Calculated properties

TASK on r2SCAN geometries gives Ta-substituted InGaZnO₄ (R3m, 25% of the Ga sublattice, 3.1×10²¹ cm⁻³) (crystal with separate Ga and Zn layers, neutral dopants in a periodic supercell, undoped r2SCAN lattice parameters, without SOC) (remark: not checked against measurements) a tantalum character of the conduction band edge of 2.2 % and an energy of the minority-spin conduction band edge relative to the majority-spin edge of 0.077 eV.